First-principles data

Q: What does DFT (r2SCAN) give for La on In's site in wurtzite InN (space group P63mc) (neutral)?
A: The off-center displacement of La is 0.04 Å.